DFT results

We ran rev-vdW-DF2 on the reaction Ni(dmap)* + O* → Ni(CH3N(CH2)CH2CH(CH3)O)* + OH* on Ni(111) (dmap: 1-dimethylamino-2-propoxide) and found that its TS C···H distance (bond cleavage) is 1.49 angstrom, its TS H···O distance (bond formation) is 1.18 angstrom, its rigid-slab imaginary frequency at the first-order saddle point, given as a positive number is 1387 1/cm, its net QTAIM charge on the adsorbate in the transition state is -0.70 e and its zero-point energy correction to the forward activation energy is -0.21 eV.